Computed values

formula & symmetry & system & theory & remark & magnetization M [μB per atom] \\
\hline
MoSn2S6 & C2/m & - & LDA & - & 0.0 \\
cubic MoTiPb2O6 & Fm-3m & lattice parameters set to Ba2TiMoO6 values & PBEsol & doubtful & 0.1 \\